First-principles data

Task: estimate the r2SCAN meta-GGA result for Hf3GaC (001) (Cmcm, no. 63).
Answer: E_surf 2.23 J/m²

Task: estimate the r2SCAN+rVV10 result for Ta6Nb3Te2S3 (001) (P2_1/m, no. 11).
Answer: E_surf 0.72 J/m²

Q: What does r2SCAN meta-GGA give for CaTe2O5 (001) (P2_1/c, no. 14) (remark: perhaps lowered by a distortion)?
A: The E_surf is 0.44 J/m².

Q: What does r2SCAN meta-GGA give for MgAg2 (001) (Cmcm, no. 63)?
A: The E_surf is 0.89 J/m².

Q: What does r2SCAN+rVV10 give for the (20-1) surface of Cu2ZrTe3 (C2/m)?
A: The E_surf is 0.33 J/m².

Task: estimate the r2SCAN meta-GGA result for Fe7Ir (100) (Im-3m, no. 229).
Answer: E_surf 2.60 J/m²

Task: estimate the r2SCAN meta-GGA result for Bi5Rh2O12 (20-1) (C2/m, no. 12).
Answer: E_surf 0.49 J/m²

Task: estimate the r2SCAN meta-GGA result for the (010) surface of SrAg2GeS4 (I222).
Answer: E_surf 0.30 J/m²

Task: estimate the r2SCAN meta-GGA result for VNi2P3 (010) (Pmc2_1, no. 26) (spin-unpolarized).
Answer: E_surf 1.04 J/m²

Q: What does r2SCAN meta-GGA give for Mn3Co4Sn (116) (I4/mmm, no. 139)?
A: The E_surf is 1.98 J/m².

Task: estimate the r2SCAN+rVV10 result for TlTeF5 (100) (Pnma, no. 62).
Answer: E_surf 0.19 J/m²

Q: What does r2SCAN meta-GGA give for the (101) surface of L10 FeNi (P4/mmm)?
A: The E_surf is 2.34 J/m².

Task: estimate the r2SCAN+rVV10 result for the (110) surface of ZnAuGaS3 (Cm) (remark: perhaps lowered by a distortion).
Answer: E_surf 0.51 J/m²

Task: estimate the r2SCAN meta-GGA result for NaGaSi2O6 (22-1) (C2/c, no. 15).
Answer: E_surf 1.14 J/m²

Q: What does r2SCAN+rVV10 give for the (101) surface of Ag2TeI4 (I4/m)?
A: The E_surf is 0.21 J/m².

Q: What does r2SCAN+rVV10 give for CuN3 (310) (I4_1/amd, no. 141) (remark: perhaps lowered by a distortion)?
A: The E_surf is 0.16 J/m².

Task: estimate the r2SCAN meta-GGA result for La6ZnSi2 (110) (Immm, no. 71).
Answer: E_surf 0.81 J/m²

Task: estimate the r2SCAN meta-GGA result for the (110) surface of Pb2MoO5 (C2/m).
Answer: E_surf 0.31 J/m²

Task: estimate the r2SCAN+rVV10 result for ordered SnTe0.25S0.75 (-112) (P-1, no. 2).
Answer: E_surf 0.30 J/m²

Task: estimate the r2SCAN+U result for CaMnSnO4 (103) (Imma, no. 74).
Answer: E_surf 0.97 J/m²

Q: What does r2SCAN meta-GGA give for the (023) surface of LiNb2O5 (Cmcm)?
A: The E_surf is 0.88 J/m².

Q: What does r2SCAN meta-GGA give for CsSbTeO6 (031) (Imma, no. 74) (remark: may be polar)?
A: The E_surf is 1.27 J/m².

Task: estimate the r2SCAN+rVV10 result for the (210) surface of Li2(OH)I (Pnma).
Answer: E_surf 0.30 J/m²

Q: What does r2SCAN+rVV10 give for beta-HgCrO4 (112) (spin-unpolarized)?
A: The E_surf is 0.37 J/m².